DFT results

With PBEsol, we obtain for a neutral Vac_Rb center in AgScRb2F6 (Fm-3m, no. 225) (cell size N_atoms = 30) (remark: doubtful) a max. atomic spin moment m_s of 0.282 Bohr magnetons.
Calculations on La2Au4GaGe3 (P-4m2) with BEEF-vdW yield an average DOS within approximately ±0.4 eV of the Fermi level of 0.393 states/eV per atom.
Calculations on Sc substituting for Nb in fergusonite YNbO4 (C2/c) (1 in 4) with HSE06 yield a ΔE_sub of 3.71 eV.
Calculations on Ti6HfCN6 (R3m) with PBEsol yield a stiffness matrix element C33 of 515.2 GPa, a stiffness matrix element C44 of 219.9 GPa and a Poisson's ratio (Voigt–Reuss–Hill average) of 0.221.
Calculations on SnAu2In2 (010) (P21/m, no. 11) (film thickness 7.1 Å) with r2SCAN yield a calculated energy band gap of 0.00 eV.
Calculations on a neutral Vac_Ge center (site 1 of 4) in copper germanium telluride (Cu2GeTe3) (P1, no. 1) (cell size N_atoms = 24) with r2SCAN yield a mean outward relaxation of the nearest neighbours around the defect of -0.139 angstrom and a largest displacement magnitude among host-lattice atoms of 0.189 angstrom.
With PBEsol, we obtain for an Al_Zn center (4-fold site) in Zn8Cu3Sr3 (Immm, no. 71) (dopant: Al, 6.25%) an average DOS within approximately ±0.4 eV of the Fermi level of 0.453 states/eV per atom.
With r²SCAN+D3(BJ)-ATM, we obtain for a Cl_O center (5-fold site) in orthorhombic TiYO3 (substituted fraction x = 1/24) (remark: doubtful: it includes the strain energy of another functional's geometry) a ΔE_sub of 4.85 eV.
With mBEEF, we obtain for Zr6Ni2Si5Ge (P1) (far pair) (remark: doubtful: it includes the strain energy of another functional's geometry) a pair interaction energy E_int (negative values indicate attraction) of 0.024 eV.
Calculations on a neutral N_i center in Pt4Ta (C2/m, no. 12) (30-atom supercell, Pt-rich conditions) with SevenNet-0 (machine-learned potential) yield a ΔE_f of 1.68 eV.
Calculations on Ta2TiSi2 (100) (P4/mbm, no. 127) (film thickness 6.6 Å) with HSE06 yield a calculated energy band gap of 0.00 eV.
Calculations on a neutral Vac_Cd center (site 1 of 3) in HgCd3Mg2Te6 (P3m1, no. 156) (36-atom cell, chemical potentials of the pure elements) with PBEsol+D3(BJ) (remark: doubtful: it includes the strain energy of another functional's geometry) yield a ΔE_f of 2.79 eV.